DFT results

Calculations on scandium oxysulfide (P-3m1, no. 164) (-1.5% uniaxial deformation along [0001]) with HSE06 yield a calculated bandgap energy of 3.4 eV.
With LDA, we obtain for ordered Hg$_{0.5}$Mg$_{0.5}$Se$_{0.75}$Te$_{0.25}$ (P-4m2, no. 115) (-0.8% isotropic strain within the (100) plane) an E$_{strained}$ − E$_{unstrained}$ of 0.789 meV per atom and a half-trace of the in-plane stress tensor (compression negative) of -0.566 GPa.
With N12, we obtain for Y$_{2}$CoGa$_{3}$ (Cm, no. 8) (using the Y$_{2}$CoSn$_{3}$ cell parameters) a DOS within ~0.2 eV of E$_{F}$ of 0.837 states/eV per atom.
With r²SCAN, we obtain for SrLuCuS$_{3}$ (Cmcm, no. 63) a bulk modulus B of 63 GPa.
Calculations on La$_{3}$Sb$_{2}$Se (P-3m1, no. 164) with PET-OMat-S (machine-learned potential) yield a bulk modulus B of 56 GPa.
With PET-MAD-S 1.6 (machine-learned potential), we obtain for Fr$_{2}$K$_{3}$Cl$_{5}$ (C2/m, no. 12) (remark: without LO-TO splitting) a maximum zone-center phonon frequency (no LO-TO splitting) of 169 cm^-1.
With PBEsol, we obtain for ordered LaAlSe$_{1.5}$S$_{0.5}$ (Pm, no. 6) (remark: doubtful: the cell and its end members may not have kept one structure) an enthalpy of mixing ΔH$_{mix}$ from the P21/m end members LaAlSe$_{2}$ and LaAlS$_{2}$ of 11.40 meV per atom.
Calculations on PNO$_{2}$F$_{6}$ (Cmmm, no. 65) with SevenNet-0+D3(BJ) (machine-learned potential) yield a formation energy of -1.8 eV/atom.
With HSE06, we obtain for LuZnPO (R-3m, no. 166) (-0.8% uniaxial deformation along [1-100]) a calculated lowest direct bandgap of 1.766 eV.
Calculations on WTiMoS$_{6}$ (P3m1, no. 156) with GFN1-xTB (tight binding) (remark: doubtful: it relaxed to a cell whose proportions differ from the given one's by over 8%) yield an atomic volume of 17 Å³/atom.
With LDA, we obtain for RuAlCl$_{6}$ (R-3m, no. 166) (+2% uniaxial deformation along [0001]) (remark: not the ground state) a net spin moment of 0.0 μ_B/atom.
Calculations on TaVNi$_{6}$ (Cmmm, no. 65) (+1% uniaxial deformation along [100]) with r²SCAN yield a unit-cell edge length a of 5.070 Å, a length of lattice vector b of 7.226 Å, a c of 5.025 Å, a crystallographic density D$_{x}$ of 10.54 g/cm^3, a mean nearest-neighbour (NN) spacing of 2.478 Å and a smallest first-neighbour distance of vanadium of 2.512 Å.
With PBEsol, we obtain for tin diselenide (I-42d, no. 122) a lowest zone-centre optic mode frequency (negative when imaginary) of 28.76 cm^-1.
With PBEsol, we obtain for Ba$_{2}$MgSe$_{3}$ (Immm, no. 71) a lowest zone-centre optic mode frequency (negative when imaginary) of -118.5 cm^-1, a one-third of the trace of the high-frequency dielectric tensor of 6.189, an absorption edge at α = 10 μm⁻¹ of 2.553 eV, a spectral reflectance at 589 nm of 26.21 %, a refractive index at 589 nm of 3.095 and an extinction coefficient at 589 nm of 0.090.
With DD-r2SCANH+SOC, we obtain for SrPb$_{2}$O$_{2}$I$_{2}$ (C2/m, no. 12) (+1% isotropic strain within the (001) plane) a calculated bandgap energy of 3.8 eV.
With PBEsol, we obtain for hexagonal diamond silicon (P6$_{3}$/mmc, no. 194) (+3% isotropic strain within the (10-10) plane) an E$_{strained}$ − E$_{unstrained}$ of 22.58 meV per atom and a half-trace of the in-plane stress tensor (compression negative) of 5.779 GPa.